When an O vacancy in amorphous InGaZnO4 of low density (5.53 g/cm³) (168-atom sample no. 7, Fermi level at the conduction band minimum, against ½O2) is calculated with r2SCAN (remark: a learned potential made the glass; not checked against measurements; corrected for the glass's own relaxation), the formation energy E^f[X^q] of the lowest-energy site, q = 0 is 2.40 eV.
We ran r2SCAN on interstitial H in amorphous In-Ga oxide (In:Ga = 1:5) (180-atom sample no. 8, Fermi level at the conduction band minimum, against ½H2) (remark: a learned potential made the glass; not checked against measurements) and found that its formation energy E^f[X^q] of the lowest-energy site, q = +1 is -0.78 eV, its defect formation energy at the lowest-energy site (q = -1, only the hydride counted for q = -1) is 0.59 eV and its minimum E_form over sites (q = -1, hydroxyl next to 2 trapped electrons) is -0.02 eV.